First-principles data

At the transition-state theory on rev-vdW-DF2//r2SCAN+rVV10 (no better than guessing on published processes) level, the initial uptake of tricarbonyl(trimethylenemethane)ruthenium after the inhibitor butylphosphonic acid (100 Pa; a layer with a one-molecule gap in each cell wherever it stays) on bare Ru(0001) versus hydroxylated monoclinic ZrO2(-111), with 4.5 bridging OH per nm² (precursor at 10 Pa) (remark: this method missed its lab check on sticking probabilities; first steps on ideal surfaces, not a film's selectivity; this approach missed its lab check on selectivity; uptake on Ru(0001) is rough; uptake on ZrO2 is rough) shows a log10(R_Ru(0001)/R_ZrO2) for uptake at 150 °C of 0.1 and a log10(R_Ru(0001)/R_ZrO2) for uptake at 250 °C of -0.1.